{"compound": "Fe8 Mo3 Ru1", "space_group": "P3m1", "system": "neutral missing Mo atom (v_Mo) (next to 12 Fe and 4 Mo), 36-atom cell", "method": "r²SCAN+rVV10", "remark": "doubtful", "density of states within about 0.4 eV of the Fermi level [states/eV per atom]": 0.870, "spin polarisation near the Fermi level [%]": -22.35, "net spin moment of the cell [μB]": 61.99, "largest spin moment on one atom [μB]": 2.759}
{"compound": "CaMg5Sc4", "space_group": "P4/mmm", "method": "HSE12s", "density of states within about 0.4 eV of the Fermi level [states/eV per atom]": 0.771}